When BiCl₆MgRb in P312, #149 is calculated with r²SCAN+rVV10, the enthalpy of formation is -1.81 eV/atom.
We ran PBEsol on Ba₂IrNZn in P4/mmm, #123 (+2% uniaxial strain along [110]) and found that its volume is 24.5 Å³/atom.
We ran r2SCAN on AgPdPtZn in I4/mmm, #139 and found that its enthalpy of formation is -0.36 eV/atom.
When CdAg2SnTe4 in I-42m is calculated with MACE-MPA-0 (machine-learned potential), the enthalpy of formation is -0.26 eV/atom.
We ran r2SCAN on BiLaLi₂Te₄ in P2/m, #10 (on the lattice of Li2YBiTe4) and found that its εs is 54.8.
When Hf₂NiSi₂ in Immm, #71 is calculated with SevenNet-0 (machine-learned potential), the Hill-averaged shear modulus GH is 57.95 GPa, the E_Hill is 155.7 GPa, the νH is 0.343, the speed of sound (longitudinal, polycrystalline) is 4.922 km s⁻¹, the transverse wave speed cT in a polycrystalline solid is 2.406 km s⁻¹ and the elastic Debye temperature θD is 321.7 K.
We ran PBEsol on Co2NiMgC in P4/mmm and found that its density of electronic states g(E) within roughly 0.4 eV on either side of the Fermi level is 0.814 states/eV per atom, its largest normal-mode wavenumber at the simulation cell's Brillouin-zone center is 775.4 cm-1 and its alloy formation enthalpy from the Pm3̄m parent compounds Co₃MgC and Ni₃MgC is -10.02 meV/atom.
When AlIS in C2/m, #12 is calculated with DD-r²SCANH, the calculated band-gap energy is 3.58 eV.